Task: estimate the DFT (LDA) result for ordered Sc0.8In0.2N [Immm] (uniaxial strain ∥ [001]: +1.2%).
Answer: theoretical band-gap energy 0.40 eV